| compound | space group | case | method | E_vac − E_F [eV] | experimental value |
|---|---|---|---|---|---|
| WMoTe4 | Pm | 2D sheet, thickness 1 layer | PBE+D3(BJ) | 4.40 | - |
| Ga4Te2SeS | - | germanium-on-gallium substitution (next to 1 Ga, 1 S and 2 Te) in a sheet, 6.25% Ge substitution | PBEsol | 4.06 | - |
| tin antimonide | - | slab model of the (100) surface, around 15 angstroms thick, outermost tin swapped out for germanium | PBEsol | 4.43 | - |
| beta-tin(100) | I41/amd | 11.9-Å-thick slab | PBE | 4.05 | work function 4.4 eV ((100) face) |